{"compound": "LaRhS3", "space_group": "Pnma", "method": "r2SCAN meta-GGA", "remark": "without LO-TO splitting", "top optical phonon [cm⁻¹]": 343}
{"compound": "bromine chloride (BrCl)", "space_group": "#63", "method": "r2SCAN+rVV10 and r2SCAN", "strongest infrared line [cm-1]": 29, "strongest infrared line's intensity [km/mol]": 424, "total infrared intensity [km/mol]": 707, "highest polar longitudinal frequency [cm-1]": 281}
{"compound": "zinc metasilicate (ZnSiO3)", "space_group": "#61", "method": "r2SCAN meta-GGA", "static permittivity": 8.3}
{"compound": "InGa2As3", "space_group": "#9", "method": "r2SCAN and r2SCAN+rVV10", "electronic permittivity": 12.0, "ionic permittivity": 2.31, "refractive index": 3.47, "birefringence": 0.011, "reflectance below the gap": 0.305, "electronic polarisability [Å³ per formula unit]": 27.3}
{"compound": "ScInS2", "space_group": "P63/mmc", "method": "r2SCAN meta-GGA", "mean longitudinal polar phonon [meV]": 26}
{"compound": "Ba2GeTe2Se2", "space_group": "#11", "method": "r2SCAN+rVV10", "remark": "without LO-TO splitting", "top optical phonon [cm⁻¹]": 272}
{"compound": "Ge7Si9", "space_group": "Pm", "method": "r2SCAN meta-GGA", "static permittivity": 13.1}
{"compound": "MnGa2AlS6", "space_group": "#15", "system": "temperature: 300 K", "method": "r2SCAN meta-GGA", "lattice thermal conductivity [W/(m K)]": 4.7, "isotopically pure lattice thermal conductivity [W/(m K)]": 4.7, "lattice thermal conductivity in 100 nm grains [W/(m K)]": 2.4, "lattice thermal diffusivity [mm²/s]": 2.4, "isochoric heat capacity [MJ/(m³ K)]": 1.92, "heat capacity weighted anharmonic linewidth percent of frequency": 2.8}
{"compound": "SrLaAsTe", "space_group": "#160", "system": "electron transport", "method": "HSE06+SOC", "Seebeck coefficient at 900 K (doping 1e+18 per cm³) [μV/K]": -624, "Seebeck coefficient at 900 K (doping 1e+19 per cm³) [μV/K]": -431, "Seebeck coefficient at 900 K (doping 1e+20 per cm³) [μV/K]": -238, "Seebeck coefficient at 900 K (doping 1e+21 per cm³) [μV/K]": -83}
{"compound": "BiI2Br", "space_group": "#12", "system": "temperature: 300 K", "method": "r2SCAN+rVV10", "frequency below which heat is carried (50%) [cm-1]": 20, "frequency below which heat is carried (90%) [cm-1]": 98}
{"compound": "MnCo5Al4", "space_group": "#123", "method": "DFT (PBEsol)", "resistivity at 300 K (a) [μΩ cm]": 10, "resistivity at 300 K (c) [μΩ cm]": 20}
{"compound": "CdSnSbAs", "space_group": "I212121", "method": "HSE06+SOC", "undoped carriers of each sign (300 K) [per cm³]": 3.9e+17, "undoped carriers of each sign (600 K) [per cm³]": 1.7e+18, "undoped carriers of each sign (900 K) [per cm³]": 4.6e+18}
{"compound": "RbYTe2", "space_group": "#194", "method": "r2SCAN and r2SCAN+rVV10", "static permittivity": 11.1}
{"compound": "betaII-lithium manganese orthosilicate", "system": "temperature: 300 K", "method": "r2SCAN+U", "median free path (heat carriers) [nm]": 66, "median speed (heat carriers) [km/s]": 3.3, "median lifetime (heat carriers) [ps]": 17}
{"compound": "Co2(AsO4)Cl", "space_group": "#11", "method": "r2SCAN+U and HSE06", "electronic permittivity": 3.44, "ionic permittivity": 3.73, "refractive index": 1.85, "birefringence": 0.062, "reflectance below the gap": 0.090, "electronic polarisability [Å³ per formula unit]": 12.1}
{"compound": "Ca6N2Se3", "space_group": "#167", "method": "r2SCAN meta-GGA", "rms displacement along one axis at 298 K (Ca) [Å]": 0.098, "rms displacement along one axis at 298 K (N) [Å]": 0.086, "rms displacement along one axis at 298 K (Se) [Å]": 0.092}